{"compound": "CsRbFCl", "space_group": "P4mm, No. 99", "system": "+1% uniaxial strain along [110]", "method": "PBE", "length of lattice vector a [Å]": 4.486, "c [Å]": 7.121, "density [g/cc]": 3.162, "mean nearest-neighbour distance [Å]": 2.945, "shortest bond length from Rb to its first coordination sphere [Å]": 2.699, "longest Rb–X distance (X = first-shell neighbor) [Å]": 2.699}
{"compound": "Janus SnSSe", "system": "+0.75% biaxial strain in the (0001) plane", "method": "PBE+D3(BJ)", "length of lattice vector a [Å]": 3.782, "c [Å]": 5.863, "density [g/cc]": 5.252, "mean nearest-neighbour distance [Å]": 2.651, "shortest bond length from Se to its first coordination sphere [Å]": 2.707, "longest Se–X distance (X = first-shell neighbor) [Å]": 2.707}
{"compound": "CaH2O2", "space_group": "P-3m1", "system": "+3% biaxial strain in the (0001) plane", "method": "PBE+D3(BJ)", "length of lattice vector a [Å]": 3.696, "c [Å]": 4.678, "density [g/cc]": 2.224, "mean nearest-neighbour distance [Å]": 1.260, "shortest bond length from H to its first coordination sphere [Å]": 0.974, "longest H–X distance (X = first-shell neighbor) [Å]": 0.974, "measured": "unstrained CaH2O2 (P-3m1): density 2.23 g/cm³ (298 K); unstrained CaH2O2 (hexagonal, P-3m1): a = 3.593, c = 4.918 Å (powder, phase in biochar gasified at 700 C, XRD Rietveld refinement)"}
{"compound": "HfNb4N5 (hafnium niobium nitride)", "space_group": "I4/mmm, No. 139", "system": "+1.5% uniaxial strain along [001]", "method": "PBE", "length of lattice vector a [Å]": 3.116, "c [Å]": 22.95, "density [g/cc]": 9.240, "mean nearest-neighbour distance [Å]": 2.214, "shortest bond length from Nb to its first coordination sphere [Å]": 2.220, "longest Nb–X distance (X = first-shell neighbor) [Å]": 2.474}
{"compound": "GeSi5", "space_group": "P3m1, No. 156", "system": "at 1 GPa", "method": "PBEsol", "length of lattice vector a [Å]": 3.861, "c [Å]": 9.447, "density [g/cc]": 2.900, "mean nearest-neighbour distance [Å]": 2.353, "shortest bond length from Ge to its first coordination sphere [Å]": 2.377, "longest Ge–X distance (X = first-shell neighbor) [Å]": 2.398}
{"compound": "In3PSb2", "space_group": "Imm2, No. 44", "system": "+0.75% uniaxial strain along [100]", "method": "PBEsol", "length of lattice vector a [Å]": 4.491, "unit-cell edge length b [Å]": 13.38, "c [Å]": 6.264, "density [g/cc]": 5.460, "mean nearest-neighbour distance [Å]": 2.646, "shortest bond length from Sb to its first coordination sphere [Å]": 2.802}
{"compound": "Pd4Se3S5", "space_group": "R3", "method": "r2SCAN", "length of lattice vector a [Å]": 8.575, "c [Å]": 10.43, "density [g/cc]": 6.173, "mean nearest-neighbour distance [Å]": 2.276, "shortest bond length from S to its first coordination sphere [Å]": 2.018, "longest S–X distance (X = first-shell neighbor) [Å]": 2.525}
{"compound": "NbMoN2 (niobium molybdenum nitride)", "space_group": "P-6m2, No. 187", "method": "r2SCAN", "length of lattice vector a [Å]": 2.890, "c [Å]": 11.51, "density [g/cc]": 8.652, "mean nearest-neighbour distance [Å]": 2.198, "shortest bond length from Nb to its first coordination sphere [Å]": 2.222, "longest Nb–X distance (X = first-shell neighbor) [Å]": 2.223}
{"compound": "Hf2CSi", "space_group": "R-3m, No. 166", "system": "at 4 GPa", "method": "PBE", "length of lattice vector a [Å]": 3.271, "c [Å]": 19.76, "density [g/cc]": 10.80, "mean nearest-neighbour distance [Å]": 2.397, "shortest bond length from Hf to its first coordination sphere [Å]": 2.272, "longest Hf–X distance (X = first-shell neighbor) [Å]": 2.272}
{"compound": "Sn3Ge7 (tin germanide)", "space_group": "R3m, No. 160", "system": "+1.5% biaxial strain in the (0001) plane", "method": "PBE", "length of lattice vector a [Å]": 4.316, "c [Å]": 52.56, "density [g/cc]": 5.079, "mean nearest-neighbour distance [Å]": 2.586, "shortest bond length from Sn to its first coordination sphere [Å]": 2.661, "longest Sn–X distance (X = first-shell neighbor) [Å]": 2.793}
{"compound": "SiGe", "space_group": "P-3m1, No. 164", "system": "-4.5% uniaxial strain along [0001]", "method": "PBEsol", "length of lattice vector a [Å]": 3.956, "c [Å]": 12.28, "density [g/cc]": 4.019, "mean nearest-neighbour distance [Å]": 2.355, "shortest bond length from Ge to its first coordination sphere [Å]": 2.370, "longest Ge–X distance (X = first-shell neighbor) [Å]": 2.400}
{"compound": "Hf2VSe6 (hafnium vanadium selenide)", "system": "isolated sheet", "method": "PBE", "length of lattice vector a [Å]": 3.645, "unit-cell edge length b [Å]": 18.95, "mean nearest-neighbour distance [Å]": 2.604, "vertical distance between the top and bottom atoms [Å]": 3.226, "shortest bond length from V to its first coordination sphere [Å]": 2.559, "longest V–X distance (X = first-shell neighbor) [Å]": 2.567}